Computed values

With DFT-r2SCAN, we obtain for the F-O pair (F on Cu's site and interstitial O) in Cu in Fm-3m (108-site supercell, 3.26 Å apart, sharing 1 host neighbour, O beside 6 Cu) a shortest oxygen-copper distance of 1.92 Å.